PBEsol run on Sc₄CuC₂S [No. 187] finished: bulk elastic modulus = 113 GPa